Simulation summary

DFT-HSE06 gives the O-vacancy pair (O_N–V_Al) in aluminum nitride (charge +1, spin 3/2, about Cs symmetry, nucleus: N with 4 Al at 1.89 Å, 2.87 Å from the atom with the most spin, mean of 2 alike) (remark: a state with opposed spins is lower; the ground state is unsure) a principal component of A(¹⁴N) with the smallest absolute value of 0.45 MHz, a ¹⁴N HFC principal value Aii (second largest in magnitude) of 0.48 MHz, an A(¹⁴N) principal value (largest in magnitude) of 3.05 MHz and a core spin-polarisation contribution to the ¹⁴N Fermi contact term of -0.79 MHz.